DFT (PBEsol) gives neutral Ni on the Ga site ($\mathrm{Ni_{Ga}}$) (4-fold site) in Y$_{2}$Ni$_{4}$Ga$_{3}$Si (space group P$\bar{4}$m2) (30-atom cell) a density of states within about 0.4 eV of the Fermi level of 0.671 states/eV per atom.